Computed values

Formula  Symmetry  System  Functional  Remark  Result  lab value
Br2Pb  P3m1, No. 156  neutral bromine-on-lead antisite defect (BrPb) (site 2 of 3), 36-atom cell, Br-rich  rVV10  -  formation energy -0.24 eV  -
CsK3O6Pb2  Pm, No. 6  -  DFT (PBEsol)  -  volume 19.6 Å³/atom  -
GaAlNAs  P3m1  under -1% of biaxial strain in the (0001) plane (on the ordered crystal's own axes)  DFT (PBEsol)  -  density of states within about 0.4 eV of the Fermi level 0.154 states/eV per atom  -
ordered Si1.5Ge1.5N4  Pm, No. 6  neutral germanium-site vacancy (VGe) (site 2 of 3), 28-atom cell, from the pure elements  MACE-MPA-0 (machine-learned potential)  -  formation energy 9.00 eV  -
W2Se3Te  Pmn21  sheet, 2 layers  r2SCAN meta-GGA  doubtful  ionization potential 4.49 eV  -
Fe3Co2Pt  P4/mmm  -  DFT (PBE)  -  elastic constant C13 170.2 GPa; elastic constant C33 258.1 GPa; elastic constant C44 114.3 GPa; largest spin moment on one atom 2.863 μB; Poisson's ratio (Hill average) 0.312; longitudinal speed of sound in a polycrystal 5.298 km/s  -
β-Si3N4  P63/m  -  DFT (PBE)  -  calculated band gap 4.21 eV  Si3N4 (amorphous): band gap = 5.0 eV (stoichiometric)
Ni3Sn3Bi  Cm  Cu substituting for Ni (next to 1 Bi, 3 Ni and 6 Sn), 6.67% Cu  r2SCAN meta-GGA  -  density of states within about 0.4 eV of the Fermi level 0.415 states/eV per atom  -